Calculated properties

When triclinic C11H12N4O [#2] is calculated with r2SCAN+rVV10, the density of states effective mass for electrons is 13 m0, the conduction band effective density of states Nc at 300 K is 1.1e+21 cm^-3, the energy separation to the next conduction band is 0.11 eV, the mh* is 5.1 m0, the density-of-states mass md* for holes is 8.5 m0 and the VB effective density of states at 300 K is 6.2e+20 cm^-3.
When cubic Ag1 Cu3 O12 Ta4 [#204] is calculated with DFT (r2SCAN), the density of states effective mass for electrons is 0.56 m0, the conduction band effective density of states Nc at 300 K is 1.1e+19 cm^-3, the energy separation to the next conduction band is 0.30 eV, the mh* is 1.6 m0, the density-of-states mass md* for holes is 2.8 m0 and the VB effective density of states at 300 K is 1.2e+20 cm^-3.